Computed values

HISS + transition-state theory with a kT/h prefactor run on In dangling bond with two As and two O back-bonds close to the interface between Al₂O₃ and the In-terminated InAs(001) surface, 1.0 Å into the InAs from interface 1, the upper cation-terminated (001) face of InAs against Al2O3, total charge +1, reaction: In-H + H in a bond of the channel → bare In + H2 (remark: one path at one site in one model; the bonds that change differ from those named; not checked against measurements) finished: log10 of the zero-point-energy-corrected forward reaction frequency in Hz (s⁻¹) at 125 °C = 3.7, log10 of the zero-point-energy-corrected forward reaction frequency in Hz (s⁻¹) at 400 °C = 7.7, zero-point-corrected log10 of the reverse reaction rate in s⁻¹ at 125 °C = -7.3, zero-point-corrected log10 of the reverse reaction rate in s⁻¹ at 400 °C = 1.2
DFT-PBEsol run on a single Ti adatom on Rh(111) (remark: the same calculation in r2SCAN+rVV10 missed its lab check on metal adatoms) finished: E_ads (vs. isolated atom, negative = bound) = -7.087 eV
HISS run on V_Si near the interface of HfO₂-capped SiO₂ on Si₀.₇₅Ge₀.₂₅(001) strained to Si, site 7.3 Å inside Si₀.₇₅Ge₀.₂₅ from interface 4, where the lower (001) face of Si₀.₇₅Ge₀.₂₅ meets SiO₂, with 1 Ge and 3 Si nearest neighbours (remark: one site in one model; a nearby site is lower; a lower state of another sort isn't counted; includes a wider rearrangement of the stack; not converged with the cell's size; the same calculation in HSE06 missed its lab check) finished: effective U for charge state -1 = 0.33 eV
DFT (r2SCAN) run on Mo at the Cu(111)/TaN(0001) coincidence interface with Ta-terminated WC-type TaN, solute coverage 1 atom per 0.66 nm², 4:3 coincidence cell, 30° rotation, TaN strained -0.6% and -0.6% (remark: not checked against measurements; an idealized interface, with no sites tried inside the TaN) finished: segregation energy at the most stable site, relative to a substitutional site in bulk Cu (negative = favorable segregation) = -1.13 eV
PBEsol on rescaled r²SCAN geometries run on platinum dialuminide in Fm3̄m, No. 225, freestanding 3.15-nm-thick (100)-oriented thin film, 21 atomic layers, Al-terminated on both sides, T = 300 K, transport along [011] (remark: not checked against measurements) finished: width-normalized ballistic conductance = 30.6 G₀/nm, ballistic conductance per unit cross-sectional area = 0.754 ×10¹⁵ S/m², ballistic G/A as a fraction of the bulk value = 0.848, σ/σ_bulk in the constant relaxation time approximation with τ = τ_bulk = 0.758
HSE06 on r²SCAN geometries run on non-crystalline Ga-Zn oxide of metal composition Ga:Zn = 2:1, O atom (bonded to 2 Ga and 1 Zn; to 3 Ga without the defect; 3.64 Å from the defect) at an O vacancy with one H 4.1 Å away (charge -1; as H on metal; the missing O was bonded to 2 Ga and 1 Zn; the metals nearest to the vacant site are Zn at 1.3 Å, Ga at 1.4 Å, Ga at 2.5 Å, Ga at 3.3 Å and Ga at 3.7 Å) (remark: such values missed their lab check; a learned potential made the glass; metals trap two of the electrons; includes a lasting rearrangement of the glass) finished: nuclear quadrupole coupling constant C_Q of ¹⁷O = 5.08 MHz
DFT (r2SCAN) run on monoclinic ZrO2 in P21/c, As on O's site, on the O site with 3 Zr neighbours at a mean 2.09 Å, net spin 1 μB at charge +2 and 0 μB at charge +1 (remark: it has rearranged away from the named sites; one charge is never the lowest (negative U)) finished: ΔQ (+2/+1) = 3.67 amu^½ Å, maximum atomic displacement between charge states +2 and +1 = 0.30 Å
binary-encounter-Bethe (BEB) theory on G0W0 levels//ωB97X-D3(BJ) run on gaseous SeO2Cl2, name: dichlorodioxoselenium (remark: not checked against measurements) finished: total electron impact ionisation cross-section at 15 eV = 0.904 Å², total electron impact ionisation cross-section at 20 eV = 3.51 Å², total electron impact ionisation cross-section at 30 eV = 7.48 Å², total electron impact ionisation cross-section at 50 eV = 11.2 Å², total electron impact ionisation cross-section at 70 eV = 12.2 Å², total electron impact ionisation cross-section at 100 eV = 12.1 Å²